{"compound": "F6FeZn2", "space_group": "C2/m", "system": "temperature: 300", "method": "Boltzmann equation in r2SCAN+U", "mode-averaged phonon linewidth normalized by frequency at room temperature in r2SCAN with a Hubbard U correction [%]": 4.0, "proportion of κ_lat due to intermode phonon tunnelling at room temperature (Boltzmann transport, r²SCAN+U) [%]": 10.39}
{"compound": "cupric oxide", "space_group": "P4/mbm", "system": "temperature: 300", "method": "Boltzmann equation in r2SCAN+U", "mode-averaged phonon linewidth normalized by frequency at room temperature in r2SCAN with a Hubbard U correction [%]": 0.9, "proportion of κ_lat due to intermode phonon tunnelling at room temperature (Boltzmann transport, r²SCAN+U) [%]": 0.69}
{"compound": "FeNaO4Pd", "space_group": "P2/m", "system": "temperature: 300", "method": "Boltzmann equation in r2SCAN+U", "mode-averaged phonon linewidth normalized by frequency at room temperature in r2SCAN with a Hubbard U correction [%]": 2.1, "proportion of κ_lat due to intermode phonon tunnelling at room temperature (Boltzmann transport, r²SCAN+U) [%]": 2.18}
{"compound": "Ac3Co2NbO9", "space_group": "P21/c", "system": "temperature: 300", "method": "Boltzmann equation in r2SCAN+U", "mode-averaged phonon linewidth normalized by frequency at room temperature in r2SCAN with a Hubbard U correction [%]": 3.3, "proportion of κ_lat due to intermode phonon tunnelling at room temperature (Boltzmann transport, r²SCAN+U) [%]": 27.49}
{"compound": "La2Co2O5", "space_group": "Pnma", "system": "temperature: 300", "method": "Boltzmann equation in r2SCAN+U", "mode-averaged phonon linewidth normalized by frequency at room temperature in r2SCAN with a Hubbard U correction [%]": 4.1, "proportion of κ_lat due to intermode phonon tunnelling at room temperature (Boltzmann transport, r²SCAN+U) [%]": 23.23}
{"compound": "Bi3Ni2O9Ta", "space_group": "P3c1", "system": "temperature: 300", "method": "Boltzmann equation in r2SCAN+U", "mode-averaged phonon linewidth normalized by frequency at room temperature in r2SCAN with a Hubbard U correction [%]": 7.4, "off-diagonal share of the phonon thermal conductivity at room temperature (Hubbard-corrected r2SCAN) [%]": 49}
{"compound": "Ba2CuUO6", "space_group": "I4/m", "system": "temperature: 300", "method": "Boltzmann equation in r2SCAN+U", "mode-averaged phonon linewidth normalized by frequency at room temperature in r2SCAN with a Hubbard U correction [%]": 3.9, "proportion of κ_lat due to intermode phonon tunnelling at room temperature (Boltzmann transport, r²SCAN+U) [%]": 15.71}
{"compound": "NaNi3O6", "space_group": "C2/m", "system": "temperature: 300", "method": "Boltzmann equation in r2SCAN+U", "mode-averaged phonon linewidth normalized by frequency at room temperature in r2SCAN with a Hubbard U correction [%]": 1.3, "proportion of κ_lat due to intermode phonon tunnelling at room temperature (Boltzmann transport, r²SCAN+U) [%]": 2.42}
{"compound": "CaCo6O12", "space_group": "C2/m", "system": "temperature: 300", "method": "Boltzmann equation in r2SCAN+U", "mode-averaged phonon linewidth normalized by frequency at room temperature in r2SCAN with a Hubbard U correction [%]": 0.6}
{"compound": "Ca2Tm2Cu5O10", "space_group": "P21/c", "system": "temperature: 300", "method": "Boltzmann equation in r2SCAN+U", "mode-averaged phonon linewidth normalized by frequency at room temperature in r2SCAN with a Hubbard U correction [%]": 2.3, "proportion of κ_lat due to intermode phonon tunnelling at room temperature (Boltzmann transport, r²SCAN+U) [%]": 16.96}
{"compound": "copper oxyselenite", "space_group": "P213", "system": "temperature: 300", "method": "Boltzmann equation in r2SCAN+U", "mode-averaged phonon linewidth normalized by frequency at room temperature in r2SCAN with a Hubbard U correction [%]": 7.2, "off-diagonal share of the phonon thermal conductivity at room temperature (Hubbard-corrected r2SCAN) [%]": 60}
{"compound": "AgPb2Ni2V3O12", "space_group": "I41/acd", "system": "temperature: 300", "method": "Boltzmann equation in r2SCAN+U", "mode-averaged phonon linewidth normalized by frequency at room temperature in r2SCAN with a Hubbard U correction [%]": 4.2, "off-diagonal share of the phonon thermal conductivity at room temperature (Hubbard-corrected r2SCAN) [%]": 50}
{"compound": "F3FeOZn", "space_group": "P21/m", "system": "temperature: 300", "method": "Boltzmann equation in r2SCAN+U", "mode-averaged phonon linewidth normalized by frequency at room temperature in r2SCAN with a Hubbard U correction [%]": 4.5, "proportion of κ_lat due to intermode phonon tunnelling at room temperature (Boltzmann transport, r²SCAN+U) [%]": 15.67}
{"compound": "Mg2Ni3O6", "space_group": "C2", "system": "temperature: 300", "method": "Boltzmann equation in r2SCAN+U", "mode-averaged phonon linewidth normalized by frequency at room temperature in r2SCAN with a Hubbard U correction [%]": 3.0, "off-diagonal share of the phonon thermal conductivity at room temperature (Hubbard-corrected r2SCAN) [%]": 20}
{"compound": "VF2", "space_group": "Pnma", "system": "temperature: 300", "method": "Boltzmann equation in r2SCAN+U", "mode-averaged phonon linewidth normalized by frequency at room temperature in r2SCAN with a Hubbard U correction [%]": 1.4, "proportion of κ_lat due to intermode phonon tunnelling at room temperature (Boltzmann transport, r²SCAN+U) [%]": 5.00}
{"compound": "HgNiO2", "space_group": "R-3m", "system": "temperature: 300", "method": "Boltzmann equation in r2SCAN+U", "mode-averaged phonon linewidth normalized by frequency at room temperature in r2SCAN with a Hubbard U correction [%]": 1.4, "proportion of κ_lat due to intermode phonon tunnelling at room temperature (Boltzmann transport, r²SCAN+U) [%]": 0.60}
{"compound": "F6MnV2", "space_group": "C2/m", "system": "temperature: 300", "method": "Boltzmann equation in r2SCAN+U", "mode-averaged phonon linewidth normalized by frequency at room temperature in r2SCAN with a Hubbard U correction [%]": 1.8, "proportion of κ_lat due to intermode phonon tunnelling at room temperature (Boltzmann transport, r²SCAN+U) [%]": 3.69}
{"compound": "NiO5Te2", "space_group": "Pnma", "system": "temperature: 300", "method": "Boltzmann equation in r2SCAN+U", "mode-averaged phonon linewidth normalized by frequency at room temperature in r2SCAN with a Hubbard U correction [%]": 3.0, "off-diagonal share of the phonon thermal conductivity at room temperature (Hubbard-corrected r2SCAN) [%]": 24}
{"compound": "Mo2NaO4Rb", "space_group": "R-3m", "system": "temperature: 300", "method": "Boltzmann equation in r2SCAN+U", "mode-averaged phonon linewidth normalized by frequency at room temperature in r2SCAN with a Hubbard U correction [%]": 1.1, "proportion of κ_lat due to intermode phonon tunnelling at room temperature (Boltzmann transport, r²SCAN+U) [%]": 1.59}
{"compound": "ScCm7Mo6O30", "space_group": "R-3", "system": "temperature: 300", "method": "Boltzmann equation in r2SCAN+U", "mode-averaged phonon linewidth normalized by frequency at room temperature in r2SCAN with a Hubbard U correction [%]": 3.5, "proportion of κ_lat due to intermode phonon tunnelling at room temperature (Boltzmann transport, r²SCAN+U) [%]": 40.17}
{"compound": "KAlV3O8", "space_group": "Cm", "system": "temperature: 300", "method": "Boltzmann equation in r2SCAN+U", "mode-averaged phonon linewidth normalized by frequency at room temperature in r2SCAN with a Hubbard U correction [%]": 2.9, "proportion of κ_lat due to intermode phonon tunnelling at room temperature (Boltzmann transport, r²SCAN+U) [%]": 9.83}
{"compound": "BiMnGaO5", "space_group": "Pbam", "system": "temperature: 300", "method": "Boltzmann equation in r2SCAN+U", "mode-averaged phonon linewidth normalized by frequency at room temperature in r2SCAN with a Hubbard U correction [%]": 2.4, "proportion of κ_lat due to intermode phonon tunnelling at room temperature (Boltzmann transport, r²SCAN+U) [%]": 15.29}
{"compound": "Cu3O6W", "space_group": "Pa-3", "system": "temperature: 300", "method": "Boltzmann equation in r2SCAN+U", "mode-averaged phonon linewidth normalized by frequency at room temperature in r2SCAN with a Hubbard U correction [%]": 5.6, "off-diagonal share of the phonon thermal conductivity at room temperature (Hubbard-corrected r2SCAN) [%]": 35}
{"compound": "CsCoMn2O6", "space_group": "P-31m", "system": "temperature: 300", "method": "Boltzmann equation in r2SCAN+U", "mode-averaged phonon linewidth normalized by frequency at room temperature in r2SCAN with a Hubbard U correction [%]": 0.7, "proportion of κ_lat due to intermode phonon tunnelling at room temperature (Boltzmann transport, r²SCAN+U) [%]": 1.34}